Computed values

Ba4PoI4 [C2/m], Te substituting for I (5-fold site), 1 in 12; r2SCAN meta-GGA; average DOS within approximately ±0.4 eV of the Fermi level: 0.444 states/eV per atom
copper indium disulfide (CuInS2) [No. 33]; PET-OMat-S (machine-learned potential); bulk elastic modulus: 64 GPa [experimental value: CuInS2 (chalcopyrite, I-42d): bulk modulus = 71.1 GPa]
CuGa2AsSe2 (010) [No. 36], 10.3 Å film; SOGGA (remark: doubtful: it includes the strain energy of another functional's geometry); γ_surf: 0.36 J m-2
In6Te2SeS12 [No. 87]; HSE06 hybrid DFT; computed VBM–CBM gap: 2.43 eV